With rev-vdW-DF2, we obtain for Si3H8 on the CH2CHCH2-modified CoSi2(111) slab (silicon termination, initial CH2CHCH2 surface density 6.3 per nm²) (in-plane cell area 1.12 nm²) (remark: the surface itself rearranges; the search may have missed a lower arrangement of the layer) a length of the longest Si-H bond within the adsorbed species of 1.50 Å and a silicon–silicon bond length in the adsorbate of 2.35 Å.